Computed values

Within rev-vdW-DF2 on r2SCAN+rVV10 geometries, one H2 molecule on free-standing monolayer h-BN with a ten-atom hole (two fused rings) whose 8 rim atoms each carry one H (the relaxed defect's two sides differ, and one is called the upper) (remark: r2SCAN+rVV10 missed its lab check on the few such cases measured) is found to have an adsorption energy (in its physisorption well on the upper side, negative if bound) of -0.069 eV. An O atom (neighbours Ga at 1.85 Å (which has 4 O), In at 2.12 Å (5 O), In at 2.19 Å (4 O); 3.22 Å from the defect) at an O vacancy (charge +1; the missing O was bonded to 1 In and 3 Zn; nearest metals Zn at 1.9 Å, Zn at 2.0 Å, In at 2.2 Å, Zn at 2.4 Å and Ga at 3.4 Å) in amorphous form of InGaZnO4 was studied in LAK on r2SCAN geometries (remark: not checked against measurements; a learned potential made the glass; it may ionize in a larger cell; this form is never the stable one in HSE06), where its oxygen-17 isotropic hyperfine coupling (HFC) equals -102 MHz, its smallest-magnitude principal value of the ¹⁷O hyperfine tensor equals -94.0 MHz, its ¹⁷O hyperfine coupling Ayy (intermediate-magnitude principal value) equals -95.0 MHz and its largest-magnitude principal value of the ¹⁷O hyperfine tensor equals -117 MHz. Within optB88-vdW//r2SCAN+rVV10, MoO2Cl2 adsorbed on bare Ru(0001) slab (1.01 nm² supercell) (remark: not checked against measurements; the adsorbed molecule has a nearly broken bond) is found to have an adsorption energy for molecular (undissociated) adsorption, negative if favourable of -2.98 eV. Within LAK on r2SCAN geometries, an O atom (bonded to 2 In and 1 Ga at 1.86 to 2.13 Å) (the lower in coupling of 2 such) in amorphous InGaO_x (In/Ga = 2/1) (pristine structure from quench run 1) (remark: such values missed their lab check; a learned potential made the glass) is found to have a ¹⁷O quadrupole coupling constant (C_Q) of 4.27 MHz. The reaction Cl(surface) + HF(g) → F(surface) + HCl(g) on Cl-terminated Si(111) (one Cl per top Si atom) with 5.2 Cl per nm² replaced by F (1.15 nm² surface cell) was studied in r2SCAN+rVV10 (remark: this method missed its lab check on metals), where its mean reaction energy between zero coverage and this coverage equals -0.17 eV and its mean energy of reaction for raising the coverage from 2.6 per nm² to this value equals -0.17 eV. Within rev-vdW-DF2, Br overlayer of adatoms on Si-terminated Mo5Si3(110) (surface cell area 1.01 nm²) is found to have a Φ at 1.0 adsorbates per nm² of 4.93 eV, a Bader net charge per adsorbed species (mean) at 1.0/nm² of -0.46 e, a Φ at 2.0 adsorbates per nm² of 4.94 eV, a Bader net charge per adsorbed species (mean) at 2.0/nm² of -0.45 e, a Φ at 3.0 adsorbates per nm² of 4.94 eV and a Bader net charge per adsorbed species (mean) at 3.0/nm² of -0.45 e. Within harmonic transition-state theory on optB88-vdW//rev-vdW-DF2, the formation of Mo(C6H6)* and cyclo[CCHCHCHCHCH]* from Mo(cyclo[CCHCHCHCHCH])(C6H6)* on the Mo3Si(110) surface terminated by Si atoms (remark: the same calculation in rev-vdW-DF2 missed its lab check on barriers) is found to have a log10 of the forward rate coefficient in s⁻¹ at 200 °C of 8.2, a log10 of the forward rate coefficient in s⁻¹ at 300 °C of 8.9, a log10 of the forward rate coefficient in s⁻¹ at 400 °C of 9.5 and a log10 of the reverse rate constant in s⁻¹ at 300 °C, per site at unit coverages of 4.6. Al(CH3CH(CH2)CH3) adsorbed on Al/Sc-terminated Al3Sc(111) was studied in r2SCAN+rVV10//rev-vdW-DF2 (remark: the same calculation in rev-vdW-DF2 missed its lab check), where its formation energy referenced to solid Al and gas-phase CH4 and H2 equals 2.05 eV.